{"compound": "B-tantalum(V) oxide", "system": "K_Ta", "method": "r2SCAN", "remark": "the spin is unsure", "unpaired electrons (charge +2)": 0.0, "unpaired electrons (charge +1)": 1, "unpaired electrons (charge -1)": 1, "unpaired electrons (charge -2)": 0.0, "unpaired electrons (charge -4)": 0.0}